formula	symmetry	theory	shortest distance from Ca to its first shell of neighbours [Å]	longest distance from Ca to its first shell of neighbours [Å]
CaClI	C2/m, No. 12	HSE06+D3	2.747	2.755
calcium peroxide	C2/c, No. 15	r2SCAN	2.397	2.441
CaGe4O9	C2, No. 5	r2SCAN	2.394	2.568